1. Au self-diffusion along the Σ7 (321)[-111] symmetric tilt grain boundary in fcc Au: PBEsol (remark: the same calculation in r2SCAN missed its lab check) Au monovacancy formation energy 0.37 eV, formation energy of the Au self-interstitial atom (SIA) 0.79 eV